First-principles data

crystal; space group; system; theory; remark; result; measured
In2Al3P5; I-4m2, no. 119; at 3 GPa; GGA-PBEsol; without LO-TO splitting; maximum zone-center phonon frequency (no LO-TO splitting) 456 cm^-1; -
BaPt2Au3; Cmmm; -; WC; -; V/N 20.7 Å^3/atom; -
Pb7SnTe8; Fm-3m, no. 225; -; HSE; -; theoretical smallest valence-to-conduction band gap at the same k-point 0.773 eV; -
BaMgGe; Pnma; -; SevenNet-0 (machine-learned potential); -; ΔEf -0.54 eV per atom; -
TiNiAl2; P4/mmm, no. 123; -; r²SCAN; -; "density 4.772 g/cm3; mean nearest-neighbour distance 2.693 angstrom; a 3.852 angstrom; c-axis length 3.764 angstrom; ⟨d⟩ from the Ni site to its 12 NNs 2.703 angstrom"; -
FeTaF6; Fm-3m, no. 225; +2% uniaxial strain along [001]; TM; -; theoretical band gap 0.00 eV; -
TlAgSe; P4/nmm, no. 129; -; HSE; -; theoretical smallest valence-to-conduction band gap at the same k-point 1.432 eV; -
BeO; P42/mnm; -1% biaxial strain in the (110) plane; evGW@r2SCAN; -; theoretical band gap 11.17 eV; unstrained BeO (wurtzite, P63mc): band gap = 10.63 eV (77 K, direct)
CaAlSi; I41md, no. 109; -; GGA-PBEsol; -; "elastic tensor component C33 158.6 GPa; elastic tensor component C44 42.96 GPa; unscreened plasma energy averaged over polarisation directions 3.954 eV; ab-plane unscreened plasma frequency 4.114 eV; ħω_p,c 3.612 eV; bulk resistivity × MFP, directional mean 18.70 10⁻¹⁶ Ω m²"; -
LaPtSn2Si; I4mm, no. 107; -; HISS; without LO-TO splitting; maximum zone-center phonon frequency (no LO-TO splitting) 386 cm^-1; -
AgTlI4; I-4, no. 82; at 3 GPa; r²SCAN; -; V/N 35.8 Å^3/atom; -
MgSi2O5; Cmcm, no. 63; -; GGA-PBEsol; -; ΔEf -2.68 eV per atom; -
ZrTi2Se6; P-3m1, no. 164; -3.6% uniaxial strain along [1-100]; LAK; -; N(E) within ~0.2 eV of EF 0.145 states/eV per atom; -
Sn2GeSi; Pmm2, no. 25; +0.75% biaxial strain in the (001) plane; GFN1-xTB (tight binding); -; "strain-induced change in total energy 0.689 meV/atom; average in-plane normal stress (+ tensile, − compressive) 0.553 GPa"; -
SrInBi; P3m1, no. 156; -; GGA-PBEsol; -; B0 32 GPa; -
AlSc2In; Pmmm, no. 47; on the lattice of MgSc2In; HSE; -; lowest zone-centre optic mode frequency (negative when imaginary) 114.0 cm^-1; -
MgLaAu2Zn2; P-3m1, no. 164; -; SCAN+rVV10; -; V/N 19.9 Å^3/atom; -
MgV2O6; C2/m, no. 12; -2.4% uniaxial strain along [100]; HSE; doubtful: a label or description may not fit the structure that was computed; theoretical band gap 4.22 eV; -
CdMg5S5Se; P3m1, no. 156; -; r²SCAN; -; electron effective mass m* 0.30 m0; -
CaLaCu; Cmcm, no. 63; on the lattice of CaLaNi; HSE; -; theoretical band gap 0.00 eV; -
Ba2TiS2Se2; I4/mmm; -; PET-OMat-S (machine-learned potential); -; "VRH shear modulus G 25.04 GPa; Hill Young's modulus EH 64.50 GPa; elastic tensor component C11 94.77 GPa; elastic tensor component C12 37.75 GPa; elastic tensor component C13 26.68 GPa; elastic tensor component C33 86.11 GPa"; -
Ga3AlPBi3; Pmm2, no. 25; -; GGA-PBEsol; -; "transverse elastic wave velocity in the polycrystal 1.969 km/s; Debye temperature from elastic constants 214.2 K"; -
ScSbSeTe2; C2/m, no. 12; -; PET-MAD-S 1.6+D3(BJ) (machine-learned potential); -; V/N 29.8 Å^3/atom; -
SnZn4Te5; P3m1, no. 156; -; GGA-PBEsol; -; V/N 30.5 Å^3/atom; -
TiCo2ZnGe2; P-3m1, no. 164; -; r²SCAN; -; "N(E) within ~0.2 eV of EF 0.648 states/eV per atom; unscreened plasma energy averaged over polarisation directions 3.447 eV; ab-plane unscreened plasma frequency 3.319 eV; ħω_p,c 3.690 eV; bulk resistivity × MFP, directional mean 14.22 10⁻¹⁶ Ω m²; ab-plane ρ × λ 15.81 10⁻¹⁶ Ω m²"; -
TeSeO6; R-3; +1.2% uniaxial strain along [0001]; AM05; doubtful; "direction-averaged optical dielectric constant 6.096; direction-averaged n(0) 2.469"; -
Ge6SSeTe4; P3m1, no. 156; -; r2SCAN+rVV10; -; V/N 25.2 Å^3/atom; -
Ba2AgP; R3m, no. 160; -; TPSS; -; theoretical band gap 0.83 eV; -
YInGa; P3m1, no. 156; -; HSE; doubtful: it relaxed to a cell whose proportions differ from the given one's by over 8%; Debye temperature from elastic constants 258.1 K; -
W5Cu; Cmmm, no. 65; on the lattice of W5Ag; HSE; -; theoretical band gap 0.00 eV; -
Mo2BSi; P63/mmc, no. 194; -; DFT-LDA; doubtful: it includes the strain energy of another functional's geometry; ΔEf -0.36 eV per atom; -
TaTi2N3; P31m, no. 157; -; GGA-PBEsol; -; theoretical band gap 0.00 eV; -